Computed values

1. In2NP (space group P3m1), P3m1 order with 12% unlike pairs: DFT (LDA) (remark: doubtful: it includes the strain energy of another functional's geometry) E_rel (reference: P3m1 ordering, 25% unlike pairs) -10.30 meV per atom